Calculated properties

- Si (silicon) in #227, ordered alloy with germanium at a site fraction x = 1/16 on the silicon sublattice, Si15Ge (F-43m), uncharged cell, stretched in the [111] direction with all other strains free to relax: HSE06 on r2SCAN geometries (remark: not checked against measurements; a rough estimate, from a coarse k-mesh; earlier instabilities weren't tested) ideal tensile strength (ITS) estimate at the critical strain from r2SCAN 21.7 GPa
- cubic Mo (molybdenum) in #229, uniaxial tension along [111] superimposed on a constant hydrostatic pressure of 4 GPa, other stress components relaxed, stress and strain relative to the hydrostatic state: DFT-r2SCAN (remark: not checked against measurements) ideal tensile strength (ITS, first local maximum in true stress) 33.9 GPa, ε_eng at peak tensile stress 25 %